First-principles data

CoAlCu2 (#99) by vdW-DF-C09 (remark: doubtful: it includes the strain energy of another functional's geometry) => E_f -0.1 eV/atom
RuCo (#12) by MACE-MPA-0 (machine-learned potential) => E_f 0.1 eV/atom
BaSnO2Te (#123) by PBE+D3(BJ) => E_f -1.2 eV/atom
TaW2MoS8 (#25) by DFT (LDA) (remark: doubtful: it includes the strain energy of another functional's geometry) => E_f -1.1 eV/atom
TiZr2TaSe8 (#12) by RPBE (remark: doubtful: it includes the strain energy of another functional's geometry) => E_f -1.0 eV/atom
WTiSi2 (R-3m) by DFT-PBE => E_f 0.0 eV/atom
GaIn2PAs2 (#119) by PET-MAD-S 1.6 (machine-learned potential) => E_f -0.4 eV/atom
Cd5Pb3Te8 (#8) by PBE+D3(BJ) (remark: doubtful: it includes the strain energy of another functional's geometry) => E_f -0.3 eV/atom